First-principles data

orthorhombic Mo2SBr2 (Cmcm, no. 63); perturbation theory (r2SCAN); electronic contribution to the dielectric constant as entered in AMSET 8.2
Na2BeSiO4 (P21/c); r²SCAN; compression modulus 94 GPa
monoclinic LaMo5O8 (P21/c, no. 14); r²SCAN; density 7.66 g cm⁻³; ΔE vs. competing phases -78 meV per atom; cohesion energy 6.15 eV/atom
orthorhombic GdTe2 (Immm, no. 71); r²SCAN (remark: the magnetic order is undecided); largest site-resolved magnetic moment 7.04 μ_B; saturation magnetic polarisation Js 0.00 T; absolute value of the spin polarization at EF 0.00 %; energy of the lowest non-ferromagnetic order relative to the ferromagnetic state -2 meV per magnetic atom
tetragonal NbSiSb(001) slab (P4/nmm, no. 129); r²SCAN; work function φ 4.9 eV
B3 MgTe(211) slab; r2SCAN+rVV10; specific surface energy 0.6 J m-2
monoclinic Ba8Rh2H(201) slab (C2/m, no. 12); r2SCAN+rVV10; specific surface energy 0.4 J m-2
orthorhombic La3RhSe2 (Immm, no. 71); r²SCAN; heat of formation -1.7 eV/atom
monoclinic Cs2N2Cl (C2/m, no. 12); vdW-DF3-opt2; heat of formation -1.0 eV/atom
FeCo2B (Pnma), (110) surface; r²SCAN; work function φ 4.9 eV
monoclinic Na2Tl4Pb3 (C2/m, no. 12); r²SCAN; density 9.45 g cm⁻³; ΔE vs. competing phases 9 meV per atom; cohesion energy 2.22 eV/atom; density of states at the Fermi level 0.41 per eV per atom
tetragonal Pd2Ag2Al(001) slab (I4/mmm, no. 139); r²SCAN; work function φ 4.1 eV
orthorhombic Sr3As4 (Fdd2, no. 43); r2SCAN+rVV10; compression modulus 43 GPa
orthorhombic ZrMnIr (Imma, no. 74), j: 1.15, double counting: fixed, bands: r2scan, kelvin: 600; r2SCAN+DMFT at 600 K with J = 1.15 eV and a fixed double counting, paramagnetic, with an assumed rate for phonons; DMFT-calculated dc resistivity in the PM phase at 600 K 124 μΩ·cm; thermopower S (DMFT, PM phase, 600 K) 2 uV/K
tetragonal V3Si (P42/n, no. 86); r²SCAN; compression modulus 194 GPa [experiment: V3Si (Pm-3n): bulk modulus = 177 GPa]
YRu2Si2 (I4/mmm); anisotropic Eliashberg theory in r2SCAN; r2SCAN superconducting critical temperature from the anisotropic Eliashberg equations 0.0 K